In1 Pd2 Ti1 [Fm-3m]; PBE; density ρ: 9.27 g cm⁻³; energy relative to competing phases: -27 meV per atom; cohesive energy: 4.32 eV per atom; total DOS at the Fermi energy: 0.92 per eV per atom
Bi2 F2 O1 Sr2 Ti2 [I4/mmm]; r²SCAN; density ρ: 6.72 g cm⁻³; energy relative to competing phases: -24 meV per atom; cohesive energy: 4.82 eV per atom; total DOS at the Fermi energy: 0.06 per eV per atom
Ag1 In1 Mg3 S5 [C2/m]; r²SCAN; density ρ: 4.06 g cm⁻³; cohesive energy: 3.71 eV per atom
Co1 Sb1 Te1 [Pmn21]; r2SCAN+rVV10; density ρ: 8.26 g cm⁻³; energy relative to competing phases: -41 meV per atom; cohesive energy: 3.63 eV per atom; total DOS at the Fermi energy: 0.23 per eV per atom [experimental value: Co1 Sb1 Te1 (marcasite type, Pnnm): density = 8.11 g/cm³ (298 K, X-ray density)]
C1 N2 Zn1 [I-4m2]; r2SCAN+D4; density ρ: 3.41 g cm⁻³
Li2H4S3 [C2]; r²SCAN; density ρ: 1.28 g cm⁻³; energy relative to competing phases: 38 meV per atom; cohesive energy: 2.97 eV per atom
H2 S1 Si1 [P21/c]; r2SCAN+D4; density ρ: 1.72 g cm⁻³
Cr1 O4 Os1 [P21/c]; r2SCAN+U; density ρ: 8.13 g cm⁻³; energy relative to competing phases: 8 meV per atom; total DOS at the Fermi energy: 0.18 per eV per atom
Be1 H3 Na1 [P212121]; r²SCAN; density ρ: 1.15 g cm⁻³; energy relative to competing phases: -20 meV per atom; cohesive energy: 2.64 eV per atom
MnPt(CN)3 [C2/m]; r²SCAN; density ρ: 4.46 g cm⁻³; cohesive energy: 5.70 eV per atom; total DOS at the Fermi energy: 0.037 per eV per atom
Be1 Li1 Ni1 Si1 [I4/mmm]; r²SCAN; density ρ: 4.21 g cm⁻³; energy relative to competing phases: 171 meV per atom; cohesive energy: 3.89 eV per atom; total DOS at the Fermi energy: 0.23 per eV per atom
Co2 Cs3 Fe3 O10 [I-42d]; r2SCAN+U; density ρ: 3.95 g cm⁻³; energy relative to competing phases: 40 meV per atom
BaMgPb [P4/nmm]; r²SCAN; density ρ: 5.98 g cm⁻³; cohesive energy: 2.83 eV per atom; total DOS at the Fermi energy: 0.08 per eV per atom
AgNiBr3 [R-3]; r2SCAN+rVV10; density ρ: 5.70 g cm⁻³; energy relative to competing phases: 47 meV per atom; cohesive energy: 3.05 eV per atom
As2 Ga1 In1 Sr1 [P-3m1]; r2SCAN+rVV10; density ρ: 5.36 g cm⁻³; cohesive energy: 3.52 eV per atom; total DOS at the Fermi energy: 0.002 per eV per atom
Ir1 Zn1 [Pm-3m]; r²SCAN; density ρ: 15.81 g cm⁻³; cohesive energy: 4.47 eV per atom; total DOS at the Fermi energy: 0.79 per eV per atom